At the SevenNet-l3i5 (machine-learned potential) level, rutile SnO2 (+1.5% [100] uniaxial strain, lateral dimensions fixed) shows an energy relative to the unstrained cell of 1.825 meV/atom and a uniaxial stress, positive in tension of 3.057 GPa. According to MACE-MPA-0+D3(BJ) (machine-learned potential), a 2D sheet of Mo1 Se2 (+0.5% in-plane biaxial strain) has an energy relative to the unstrained cell of 0.655 meV/atom and a mean in-plane stress, positive in tension of 0.662 N/m. According to rev-vdW-DF2, trigonal Ga5 In3 S2 Se6 in P3m1 (+2% (0001) biaxial strain, out-of-plane dimension fixed) has an energy relative to the unstrained cell of 5.927 meV/atom and a mean in-plane stress, positive in tension of 1.866 GPa. At the LAK level, 2H-SiC in P63mc (+1.5% biaxial strain in the (0001) plane) shows an energy relative to the unstrained cell of 8.726 meV/atom and a mean in-plane stress, positive in tension of 8.822 GPa.